Calculated properties

Within ωB97M-V//ωB97X-D3(BJ), the gas-phase dissociation CrMe → Cr + CH3 (remark: not checked against measurements) is found to have a BDE(0 K) of 1.98 eV.
Within r2SCAN-D4//ωB97X-D3(BJ), the dissociation of CoCl3 into CoCl2 and Cl in the gas phase (remark: not checked against measurements) is found to have a BDE(0 K) of 2.53 eV.
the gas-phase dissociation Ti(NH2)(NMe2) → Ti(NH2) + NMe2 was studied in r2SCAN-D4//ωB97X-D3(BJ) (remark: not checked against measurements; a structure keeps a stray imaginary mode), where its BDE(0 K) equals 3.49 eV.
the dissociation of gaseous SbF into Sb and F atoms was studied in ωB97M-V//ωB97X-D3(BJ) (remark: not checked against measurements), where its BDE(0 K) equals 4.17 eV.
bond scission in a free SiH2(NCO) molecule to form SiH2 and NCO was studied in r2SCAN-D4//ωB97X-D3(BJ) (remark: not checked against measurements), where its BDE(0 K) equals 4.25 eV.
the gas-phase dissociation SiCpCl3 → SiCpCl2 + Cl was studied in B2GP-PLYP-D3(BJ)//ωB97X-D3(BJ) (remark: not checked against measurements), where its BDE(0 K) equals 4.70 eV.
Within r2SCAN-D4//ωB97X-D3(BJ), the gas-phase dissociation n-C3F7OCF=CF2 → CF3CF2CFOCFCF2 + F (parent molecule: perfluoro(propyl vinyl ether)) (remark: not checked against measurements) is found to have a BDE(0 K) of 5.02 eV.
Within PBE0-D3(BJ)//ωB97X-D3(BJ), the gas-phase dissociation TeMe(CF3) → TeMe + CF3 (remark: not checked against measurements) is found to have a BDE(0 K) of 2.14 eV.
the gas-phase dissociation GaCl3(OMe2) → GaCl2(OMe2) + Cl was studied in B2GP-PLYP-D3(BJ)//ωB97X-D3(BJ) (remark: not checked against measurements), where its BDE(0 K) equals 4.44 eV.
Within ωB97M-V//ωB97X-D3(BJ), the gas-phase dissociation Cu(acac)(SMe2) → Cu(SMe2) + acac (acac: acetylacetonato) (remark: not checked against measurements) is found to have a BDE(0 K) of 4.17 eV.
the dissociation of NiO(OH) into Ni(OH) and O in the gas phase was studied in ωB97M-V//ωB97X-D3(BJ) (remark: not checked against measurements), where its BDE(0 K) equals 3.69 eV.
the gas-phase dissociation Ru(EtCp)Et → Ru(EtCp) + C2H5 was studied in PBE0-D3(BJ)//ωB97X-D3(BJ) (remark: not checked against measurements), where its BDE(0 K) equals 3.09 eV.
Within CCSD(T)//ωB97X-D3(BJ), the dissociation of Si(O)H(OH) into SiO(OH) and H in the gas phase (remark: not checked against measurements) is found to have a BDE(0 K) of 3.77 eV.
the gas-phase dissociation Sn(OH)(Me-amd) → Sn(OH) + Me-amd (Me-amd: N,N'-dimethylacetamidinato) was studied in r2SCAN-D4//ωB97X-D3(BJ) (remark: not checked against measurements), where its BDE(0 K) equals 3.35 eV.
the gas-phase dissociation GeH3(OtBu) → GeH2(OtBu) + H was studied in ωB97M-V//ωB97X-D3(BJ) (remark: not checked against measurements), where its BDE(0 K) equals 3.46 eV.
Within PBE0-D3(BJ)//ωB97X-D3(BJ), the gas-phase dissociation TiO(OH) → Ti(OH) + O (remark: not checked against measurements; a ground state's spin is unsure) is found to have a BDE(0 K) of 6.67 eV.